When Al$_{4}$NiRhSc$_{2}$ (Amm2) is calculated with r2SCAN, the electrons per atom (filled shells, Sc 3d) is 1.8, the band centre from the Fermi level (filled shells, Sc 3d) is -1.99 eV, the electrons per atom (filled shells, Ni 3d) is 8.9, the band centre from the Fermi level (filled shells, Ni 3d) is -2.19 eV, the electrons per atom (filled shells, Rh 4d) is 8.5 and the band centre from the Fermi level (filled shells, Rh 4d) is -3.04 eV.
When Ac$_{2}$As$_{2}$N$_{2}$U (C2/m) is calculated with r2SCAN, the electrons per atom (filled shells, N 2p) is 3.6 and the band centre from the valence band top (filled shells, N 2p) is -3.04 eV.
We ran r2SCAN+rVV10 on Br$_{6}$Cs$_{2}$LaTl (P2$_{1}$/c) and found that its electrons per atom (filled shells, Cs 5p) is 6.0, its band centre from the valence band top (filled shells, Cs 5p) is -6.94 eV, its electrons per atom (filled shells, Tl 6s) is 1.9, its band centre from the valence band top (filled shells, Tl 6s) is -3.23 eV, its electrons per atom (filled shells, Tl 6p) is 0.8 and its electrons per atom (filled shells, La 5d) is 1.6.
When BaF$_{7}$MgTi (P2$_{1}$/c) is calculated with r2SCAN+U, the electrons per atom (filled shells, Ba 5p) is 6.0, the band centre from the valence band top (filled shells, Ba 5p) is -12.37 eV, the electrons per atom (filled shells, Ti 3d) is 1.9, the band centre from the valence band top (filled shells, Ti 3d) is -3.61 eV, the electrons per atom (filled shells, F 2p) is 5.7 and the band centre from the valence band top (filled shells, F 2p) is -5.55 eV.